Q: What does TASK give for V_Ga decorated with H near the a-HfO2/a-InGa3Zn2O8 interface (3.0 Å into the amorphous InGa3Zn2O8 from interface 1) (remark: one site in one model; one charge is only metastable; the glass itself may hold the carrier; the passivant doesn't stay bonded at the defect; the defect moves or rebonds away from this site; includes a wider rearrangement of the stack; an unsure charge correction; the same calculation in HSE06 missed its lab check)?
A: The transition level above valence band of amorphous InGa3Zn2O8 (+4/+3) is -0.36 eV.

Q: What does r2SCAN give for W substituting for Ga, with H added, near the a-Al2O3/a-InGa3Zn2O8 interface (0.6 Å into the amorphous InGa3Zn2O8 from interface 1) (remark: one site in one model; one charge is only metastable; the passivant doesn't stay bonded at the defect; includes a wider rearrangement of the stack; an unsure charge correction; the same calculation in HSE06 missed its lab check)?
A: The transition level above valence band of amorphous InGa3Zn2O8 (+4/+3) is 4.47 eV.